Calculated properties

crystal & case & theory & remark & bond dissociation energy at 0 K [eV] \\
\hline
the gas-phase dissociation Mg(CF3)Cl → Mg(CF3) + Cl & - & B2GP-PLYP-D3(BJ)//ωB97X-D3(BJ) & not checked against measurements & 4.66 \\
dissociation of SiH2(PH3) into SiH(PH3) and H in the gas phase & - & PBE0-D3(BJ)//ωB97X-D3(BJ) & not checked against measurements & 3.05 \\
gas-phase Ni(PF3)2 fragmentation yielding Ni(PF3) and PF3 & - & B2GP-PLYP-D3(BJ)//ωB97X-D3(BJ) & not checked against measurements & 1.83 \\
the gas-phase dissociation AlH(OtBu) → Al(OtBu) + H & - & ωB97M-V//ωB97X-D3(BJ) & not checked against measurements & 1.28 \\
gas-phase dissociation TiCpCl → TiCp + Cl & - & CCSD(T)//ωB97X-D3(BJ) & not checked against measurements; a ground state's spin is unsure & 5.51 \\
dissociation of GaHBr into GaBr and H in the gas phase & - & PBE0-D3(BJ)//ωB97X-D3(BJ) & not checked against measurements & 0.99 \\
gas-phase dissociation WOF4(OMe2) → WF4(OMe2) + O & - & r2SCAN-D4//ωB97X-D3(BJ) & not checked against measurements & 7.85 \\
gas-phase SiF3(OAc) fragmentation yielding SiF3 and OAc & - & B2GP-PLYP-D3(BJ)//ωB97X-D3(BJ) & not checked against measurements & 5.33 \\
dissociation of CoFCl2 into CoCl2 and F in the gas phase & - & PBE0-D3(BJ)//ωB97X-D3(BJ) & not checked against measurements & 2.85 \\
vapor-phase CF3OCF=CF2 splitting into neutral CF3OCFCF and F fragments & parent molecule: perfluoro(methyl vinyl ether) & PBE0-D3(BJ)//ωB97X-D3(BJ) & not checked against measurements & 5.38 \\
gas-phase dissociation ZnCpEt → ZnEt + Cp & - & ωB97M-V//ωB97X-D3(BJ) & not checked against measurements & 3.06 \\
the gas-phase dissociation InH2(PH3) → InH2 + PH3 & - & B2GP-PLYP-D3(BJ)//ωB97X-D3(BJ) & not checked against measurements & 0.38 \\
gas-phase dissociation SiMe(NCO) → Si(NCO) + CH3 & - & CCSD(T)//ωB97X-D3(BJ) & not checked against measurements & 3.12 \\
the gas-phase dissociation TiCpBr3 → TiCpBr2 + Br & - & PBE0-D3(BJ)//ωB97X-D3(BJ) & not checked against measurements & 2.92 \\
the gas-phase dissociation RhO(OH) → Rh(OH) + O & - & B2GP-PLYP-D3(BJ)//ωB97X-D3(BJ) & not checked against measurements & 4.37 \\
the gas-phase dissociation TiCpH2 → TiH2 + Cp & - & CCSD(T)//ωB97X-D3(BJ) & not checked against measurements & 4.43 \\
gas-phase dissociation RhMe(CO) → Rh(CO) + CH3 & - & CCSD(T)//ωB97X-D3(BJ) & not checked against measurements; some of this molecule's thresholds have a large triples correction & 2.40 \\
gas-phase dissociation SiMe2(CF3) → SiMe2 + CF3 & - & r2SCAN-D4//ωB97X-D3(BJ) & not checked against measurements & 2.81 \\
gas-phase dissociation ZnMe(CF3) → Zn(CF3) + CH3 & - & CCSD(T)//ωB97X-D3(BJ) & not checked against measurements & 3.26 \\
gas-phase dissociation BMe2(OMe) → BMe(OMe) + CH3 & - & B2GP-PLYP-D3(BJ)//ωB97X-D3(BJ) & not checked against measurements & 4.26 \\
the gas-phase dissociation S(NH2)2 → H2NS + NH2 & - & B2GP-PLYP-D3(BJ)//ωB97X-D3(BJ) & not checked against measurements & 2.42 \\
gas-phase ZrF4(OH2) fragmentation yielding ZrF4 and H2O & - & ωB97M-V//ωB97X-D3(BJ) & not checked against measurements & 0.71 \\
the gas-phase dissociation PMe2Ph → PMe2 + Ph & - & B2GP-PLYP-D3(BJ)//ωB97X-D3(BJ) & not checked against measurements & 3.59 \\
the gas-phase dissociation ZnMe(GeH3) → Zn(GeH3) + CH3 & - & CCSD(T)//ωB97X-D3(BJ) & not checked against measurements & 3.08 \\